First-principles data

Task: estimate the HSE result for a C vacancy with added 3 H near the interface of SiO2 on the polar faces of 4H-SiC (3.8 Å into the 4H-SiC from interface 1, the Si face, (0001), of 4H-SiC against SiO2) (remark: one site in one model; not checked against measurements).
Answer: binding energy (positive if bound) relative to 3 separate atoms of interstitial H 7.0 Å into the 4H-SiC (Fermi level at the VBM of 4H-SiC) 1.17 eV, binding energy (positive if bound) relative to 3 separate atoms of interstitial H 7.0 Å into the 4H-SiC (Fermi level at mid-gap of 4H-SiC) 7.26 eV and binding energy (positive if bound) relative to 3 separate atoms of interstitial H 7.0 Å into the 4H-SiC (Fermi level at the CBM of 4H-SiC) 3.09 eV

Task: estimate the rev-vdW-DF2 result for an ordered monolayer of the sulfonic acid C8H18O3S (R-SO3H → RSO3* + H*, R = octyl, H* on a surface anion) on clean (1-102) facet of α-phase Al2O3 (packing density 2.74 molecules/nm², 2 per supercell) (remark: not checked against measurements).
Answer: reaction energy per molecule (from the uncoated surface and the gas, negative if favourable) -3.89 eV and reaction energy per area (from the uncoated surface and the gas, negative if favourable) -10.6 eV/nm²

Task: estimate the transition-state theory on r2SCAN+rVV10 with PBEsol's prefactor result for Zn/Mo(100) (single adatom) (remark: this method missed its lab check on barriers; the slab's magnetism may be an artefact; the prefactor is assumed, and may be tenfold off).
Answer: rate per path of exchange with a surface atom (25 °C) 3.2e-12 s⁻¹, rate per path of exchange with a surface atom (100 °C) 2.3e-07 s⁻¹, rate per path of exchange with a surface atom (250 °C) 0.081 s⁻¹ and rate per path of exchange with a surface atom (400 °C) 95 s⁻¹

Q: What does RPBE//r2SCAN+rVV10 give for a neutral As atom on N's site in clean (10-10) surface of GaN (1.32 nm² surface cell) (remark: r2SCAN+rVV10 missed its lab check)?
A: The segregation energy from the sixth atomic layer to the top atomic layer (negative if favourable) is -3.22 eV, the segregation energy from the sixth atomic layer to the second atomic layer (negative if favourable) is -0.82 eV, the segregation energy from the sixth atomic layer to the third atomic layer (negative if favourable) is -0.53 eV and the segregation energy from the sixth atomic layer to the fourth atomic layer (negative if favourable) is -0.10 eV.

Task: estimate the HSE result for S on C's site in C (Fd-3m) (charge +1, spin 1/2, about C3v symmetry, nucleus: C with 3 C at 1.52 to 1.53 Å and 1 S at 1.82 Å, 1.82 Å from the atom with the most spin).
Answer: isotropic ¹³C hyperfine coupling a 187 MHz, axial ¹³C hyperfine coupling b (A∥ = a + 2b) 16.6 MHz, net spin on the atom (in its Voronoi cell) 0.145 electrons, net s spin on the atom (in its PAW sphere) 0.026 electrons and net p spin on the atom (in its PAW sphere) 0.091 electrons

Task: estimate the binary-encounter-Bethe (BEB) theory on G0W0 levels//ωB97X-D3(BJ) result for gaseous GeMe3(tBu) (name: (tert-butyl)trimethylgermane) (remark: not checked against measurements).
Answer: total electron-impact ionization cross section at 70 eV 25.6 Å², total electron-impact ionization cross section at 100 eV 24.5 Å², total electron-impact ionization cross section at 200 eV 19.0 Å², total electron-impact ionization cross section at 500 eV 10.9 Å² and total electron-impact ionization cross section at 1000 eV 6.54 Å²

Task: estimate the rev-vdW-DF2 result for the sublimation Ga2(C2H6NO)2(Et)4(s) → Ga2(C2H6NO)2(Et)4(g) (C2H6NO has SMILES NCC[O-]) (molecular solid in P21/c, primitive cell of 2 formula units, assumed to pack like the corresponding aluminum compound) (remark: this method missed its lab check on differences between like compounds).
Answer: change in zero-point energy on sublimation -4.9 kJ/mol

Q: What does DD-RSH-CAM give for Bi on Se's site in monoclinic As2Se3 (P21/c) (on the 4e site with 2 As neighbours at a mean 2.45 Å) (remark: this method missed its lab check on levels)?
A: The emission width at 300 K (hole capture at charge -1) is 0.20 eV.

Q: What does PBEsol at r2SCAN's lattice give for N on As's site next to Si on Ga's site in zinc-blende GaAs (F-43m) (charge -1, Cs symmetry, local vibrational mode: the 3rd highest of 5)?
A: The harmonic wavenumber (64-site cell, one k-point) is 325 cm-1.

Task: estimate the G0W0 from r2SCAN + r2SCAN relaxation energies result for platinum on the gallium site in luzonite Ga0.75Al0.25As (P-43m, No. 215) (atomically ordered alloy) (remark: spin-orbit coupling matters here, and is left out; less sure for a partly filled d or f shell; may be too deep; not converged with the cell's size; not checked against measurements).
Answer: transition level above valence band (+1/0) 0.38 eV

Task: estimate the DD-PBE0 on HSE06 geometries result for iridium on the zinc site in ZnO (zinc oxide) (charge +2, spin 1/2, about Cs symmetry, nucleus: O with 3 Zn at 2.01 to 2.03 Å and 1 Ir at 2.07 Å, 2.07 Å from the atom with the most spin) (remark: sensitive to the k-mesh; rough, as it's sensitive to the k-mesh).
Answer: isotropic ¹⁷O hyperfine coupling a -1.20 MHz and axial ¹⁷O hyperfine coupling b (A∥ = a + 2b) -1.89 MHz

Q: What does PBEsol on HSE06 geometries give for a nickel interstitial next to zinc on a lattice site in Si (silicon) (charge 0, spin 1, about C3v symmetry, nucleus: Si with 4 Si at 2.35 to 2.37 Å, 4.3 Å from the atom with the most spin, mean of 6 alike) (remark: the ground state is unsure)?
A: The net spin on the atom (in its Voronoi cell) is 0.029 electrons.

Task: estimate the ωB97M-V/SMD//B3LYP-D4 result for the F⁻-induced scission of the Hf–O bond of Hf(OSiH3)2(OH)-OSiH3 (a model cluster for Hf silicate) in water (3 additional explicit water molecules, 1 M etchant, pathway in which the metal first binds the incoming group) (remark: this method missed its lab check; includes the metal's uptake of water; the metal may hold too few waters; forms with a further bridge, which can be much lower, were left out).
Answer: Gibbs energy of the product complex relative to the separated reactants (25 °C) -50.7 kJ/mol

Q: What does r2SCAN+rVV10 give for the band of the rock of CH3 bonded to Si (mixed with the motion of the slab's own bonds; 4 modes per cell) at the reacting site before the step O-H* + SiMe3(NMe2) → O-SiMe3* + HNMe2 on α-cristobalite SiO2(101) with 2.4 OSiMe3 and 2.4 OH per nm² (1.6 nm² cell) (remark: such values missed their lab check in r2SCAN+rVV10; one of several forms of this termination; less sure, as it couples to atoms that were held)?
A: The harmonic wavenumber (intensity-weighted mean) is 790 cm-1 and the harmonic wavenumber with D in place of H is 670 cm-1.

Task: estimate the ωB97M-V//r2SCAN+rVV10 with a CCSD(T) cluster correction result for the reaction SiH3* + H* → SiH2* + H2(g) (elimination from an adsorbed fragment; the group's H leaves with the other site's H) at an atom of a step's edge and a top atom bonded to it (C-SiH3 and Si-H) on otherwise H-passivated 4H-SiC(0001) surface with bilayer-high steps (2.62 nm² surface cell) (remark: not checked against measurements).
Answer: activation barrier (from the start of the path) 3.48 eV and reverse barrier (from the adsorbed products) 1.49 eV

Q: What does CCSD(T)//ωB97X-D3(BJ) give for the gas-phase dissociative electron attachment e⁻ + Sb(SiMe3)Cl2 → Sb(SiMe3)Cl⁻ + Cl (remark: not checked against measurements)?
A: The thermochemical threshold energy at 0 K is 1.49 eV.

Q: What does PBEsol ΔSCF on r2SCAN+rVV10 geometries give for a C atom (in C4F5; bonded to F and 2 C; one of 2 alike) of reacted octafluorocyclobutane (split into C4F5 (on N and Si) and 3 × F (on Si)) on bare β-Si3N4(0001) (coverage 0.67 per nm²) (remark: not checked against measurements; the surface is metastable, as it has a lower form; other products may be lower; less sure, as electrons probably drifted into a level that the hole pulls down)?
A: The core-level C 1s binding-energy shift (relative to C bonded to 2 F and 2 C in gaseous C4F8) is -3.26 eV.

Task: estimate the LDA result for polar o-HfO2 with 6.25% of the cations replaced by Ag and 4.69% of the O sites left vacant as compensation (no applied stress, random alloy modelled by one Hf30Ag2O61 SQS, single-domain, axis convention: 1 the longest axis, 3 parallel to P on the fluorite-referenced branch) (remark: not checked against measurements).
Answer: piezoelectric constant d33,f of a clamped film (along c) -1.33 pm/V

Task: estimate the r2SCAN with HSE06 band edges result for tantalum on the carbon site in Si2CN4 (silicon carbodiimide nitride) (Aea2, No. 41) (Δμi = 0 for all elements, relative to the elemental phases) (remark: not converged with the cell's size; not checked against measurements).
Answer: formation energy with Fermi level in mid gap 1.18 eV and most stable charge with Fermi level in mid gap 1 e

Task: estimate the r²SCAN result for Ru on Sc's site in cubic Sc2O3 (Ia-3) (on the 8a site with 6 O neighbours at a mean 2.12 Å).
Answer: Bader charge of the Ru atom (defect charge -4) -0.10 e

Task: estimate the PBEsol ΔSCF on r2SCAN+rVV10 geometries result for a C atom (bonded to H, N and 2 C; one of 2 alike) of intact adsorbed SiH3(NiPr2) on clean (-111) face of HfO2 in the monoclinic phase (at a coverage of 0.76/nm²) (remark: not checked against measurements; at best metastable, as a reacted form is lower).
Answer: core-level C 1s binding-energy shift (relative to C bonded to H, N and 2 C in gaseous SiH3(NiPr2)) -0.74 eV

Q: What does r²SCAN give for decohesion between adjacent (210) planes in LiF (lithium fluoride) (Fm-3m, No. 225) (cut between planes 0.89 Å apart, Li+F terminated on both sides, reconstructed in a 3.99 × 8.92 Å cell) (remark: not checked against measurements)?
A: The relaxed work of separation (both faces together, for the lowest structure found in r2SCAN) is 1.264 J/m².

Task: estimate the LAK on r2SCAN geometries result for c-BN:C (F-43m) with C_N on 3.12% of N sites, 2.7×10²¹ cm⁻³ (non-SOC calculation, ordered array of charge-neutral dopants, undoped r2SCAN cell parameters, dopant point group -43m) (remark: the same calculation in HSE06 missed its lab check; another form is close in energy, and other methods may prefer it).
Answer: calculated change in the band gap on doping (between the host-like band edges) -0.255 eV

Q: What does r2SCAN on r2SCAN+rVV10 geometries give for the reaction Si-O + H2S → Si-SH + H-O of one molecule with one Si-O bond in porous OSG (SiCOH) network of composition Si27C18O45H54 with three Si atoms for every two methyl groups (attack at the Si of one SiO3C1 unit, 1.63 Å bond picked for low saddle-point energy, leaving O shared by 2 Si with a bridging angle of 144°) (remark: barely checked against measurements; the glass is a bond-switching model; probably about 0.2 eV too low, to judge by coupled cluster on molecules)?
A: The transition-state energy (relative to the free gas and the empty glass) is 1.67 eV and the activation barrier (from the molecule's lowest state beside the bond) is 1.68 eV.